DFT results

| crystal | space group | case | theory | remark | result |
|---|---|---|---|---|---|
| Sn2SiGe3 | No. 156 | - | optB88-vdW | - | mean atomic volume 27.7 Å3/atom |
| TaIr | Cmcm | - | PBEsol | without LO-TO splitting | highest-frequency Γ mode without LO–TO splitting 198 cm-1 |
| Ti3WAl2 | P4/mmm | - | r2SCAN | - | formation energy -0.33 eV/atom |
| PbCd2ZnSe4 | Pm | +2.4% biaxial strain in the (001) plane, other dimensions held | PBEsol | - | theoretical minimum direct band gap 1.124 eV |
| tungstenite (WS2) | No. 194 | +4.5% shear strain between [0001] and [1-100] | r²SCAN+D3(BJ) | - | strain energy 1.803 meV per atom; τ 0.643 GPa |
| full-Heusler TiNi2Sn | - | - | rMS-RPBEl | - | DOS near E_F (about ±0.2 eV) 0.624 states/eV per atom; average band velocity magnitude at E_F 3.398 10⁵ m/s |
| YCuTl5 | No. 123 | - | mBEEF | - | theoretical energy band gap 0.00 eV |
| CsH2SI | Pmma | on the lattice of RbH2SI | PBEsol | - | theoretical energy band gap 4.04 eV |